Calculated properties

Task: estimate the r²SCAN result for CdSnSeTe in P3m1 (in the unit cell of CdZnSeTe).
Answer: min. optical phonon freq. at Γ (imag. as negative) -42.65 cm⁻¹